First-principles data

According to SevenNet-0+D3(BJ) (machine-learned potential), In7PAs6 (R3m) (-1% uniaxial strain along [11-20]) has a strain energy per atom of 0.503 meV/atom and a uniaxial tensile stress (negative in compression) of -0.587 GPa.
At the GGA-PBEsol level, InPS$_4$ (I-4) (+1% axial strain in the [001] direction) shows a strain energy per atom of 0.105 meV/atom and a uniaxial tensile stress (negative in compression) of 0.147 GPa.
At the r²SCAN level, Al$_2$Ga$_2$N$_3$P (Cmm2) ((001) biaxial strain, ε = +0.5%) shows a strain energy per atom of 0.507 meV/atom and an average in-plane stress (tensile positive) of 1.137 GPa.
According to MACE-MPA-0 (machine-learned potential), Ag2ZnGeTe4 (I-4) (+2.4% shear strain between [100] and [001]) has a strain energy per atom of 1.018 meV/atom and a shearing stress (τ) of 0.427 GPa.
At the r²SCAN level, InBa$_2$O$_3$Br (P4/nmm) ((001) biaxial strain, ε = -1%) shows a strain energy per atom of 1.918 meV/atom and an average in-plane stress (tensile positive) of -1.524 GPa.
At the HSE level, Si$_4$GeC$_3$ (P-43m) (+1.6% biaxial strain parallel to (001), zero out-of-plane strain) shows a strain energy per atom of 7.842 meV/atom and an average in-plane stress (tensile positive) of 6.074 GPa.
At the GGA-PBEsol level, CaSrNI (P-3m1) ((0001) biaxial strain, ε = -1.5%) shows a strain energy per atom of 4.228 meV/atom and an average in-plane stress (tensile positive) of -1.931 GPa.
According to r²SCAN, GeSi7 (P-4m2) (-4.5% uniaxial strain along [001]) has a strain energy per atom of 16.66 meV/atom and a uniaxial tensile stress (negative in compression) of -5.545 GPa.
According to MACE-MPA-0 (machine-learned potential), spinel V$_2$MgO$_4$ (Fd-3m) ((001) biaxial strain, ε = +2%) (remark: not the ground state) has a strain energy per atom of 5.431 meV/atom and an average in-plane stress (tensile positive) of 3.791 GPa.
According to r²SCAN, Ga2O3 (Pbcn) (+0.5% biaxial strain in the (010) plane) has a strain energy per atom of 0.626 meV/atom and an average in-plane stress (tensile positive) of 2.117 GPa.
According to vdW-DF2, Mg3Cd3Se5Te (P3m1) (-1.6% uniaxial strain along [0001]) has a strain energy per atom of 1.361 meV/atom and a uniaxial tensile stress (negative in compression) of -0.844 GPa.
According to optB88-vdW, ZnHgS$_2$ (Pna2$_1$) ((001) biaxial strain, ε = +1%) has a strain energy per atom of 1.522 meV/atom and an average in-plane stress (tensile positive) of 1.026 GPa.
According to PET-MAD-S 1.6 (machine-learned potential), Pd$_3$Pt$_6$ScY$_2$ (C2/m) (+1.5% biaxial strain parallel to (010), zero out-of-plane strain) has a strain energy per atom of 7.615 meV/atom and an average in-plane stress (tensile positive) of 4.690 GPa.
According to r²SCAN, Nb$_2$Ta$_2$AsN$_3$ (Pmm2) ((001) biaxial strain, ε = -1.6%) has a strain energy per atom of 12.28 meV/atom and an average in-plane stress (tensile positive) of -10.03 GPa.
At the PET-OMAD-S (machine-learned potential) level, In2TaNbO8 (P2) (-1.5% biaxial strain in the (010) plane) shows a strain energy per atom of 4.519 meV/atom and an average in-plane stress (tensile positive) of -4.003 GPa.
At the GGA-PBEsol level, Hg3ZnS2Te2 (Pmm2) (-2.4% biaxial strain in the (001) plane) shows a strain energy per atom of 5.087 meV/atom and an average in-plane stress (tensile positive) of -1.231 GPa.
According to r2SCAN+D3(BJ)-ATM, strontium carbonate (SrCO$_3$) (R3m) (-1% axial strain in the [1-100] direction) has a strain energy per atom of 0.515 meV/atom and a uniaxial tensile stress (negative in compression) of -1.296 GPa.
At the MACE-MPA-0 (machine-learned potential) level, MgAgAs-type PtTiGe ((110) biaxial strain, ε = +3%) shows a strain energy per atom of 21.93 meV/atom and an average in-plane stress (tensile positive) of 6.162 GPa.
According to LDA, Ge$_2$S$_3$Se (Pm) ((100) biaxial strain, ε = +2%) has a strain energy per atom of 8.307 meV/atom and an average in-plane stress (tensile positive) of 3.325 GPa.
According to optB88-vdW, AlGa$_2$ScN$_4$ (P-4m2) ((110) biaxial strain, ε = -1%) has a strain energy per atom of 1.645 meV/atom and an average in-plane stress (tensile positive) of -2.125 GPa.
According to GGA-PBEsol, 2H-silver aluminum oxide (+2% biaxial strain parallel to (0001), zero out-of-plane strain) has a strain energy per atom of 9.481 meV/atom and an average in-plane stress (tensile positive) of 7.015 GPa.
At the r²SCAN level, black orthorhombic caesium lead iodide ((001) biaxial strain, ε = -0.5%) shows a strain energy per atom of 0.164 meV/atom and an average in-plane stress (tensile positive) of -0.115 GPa.
At the r²SCAN level, hcp Ru (P63/mmc) (-1.5% uniaxial strain along [11-20]) (remark: doubtful) shows a strain energy per atom of 5.035 meV/atom.
According to GGA-PBEsol, silver tetracyanoborate (AgBC$_4$N$_4$) (P-43m) (+1.5% axial strain in the [111] direction) has a strain energy per atom of 0.260 meV/atom and a uniaxial tensile stress (negative in compression) of 0.312 GPa.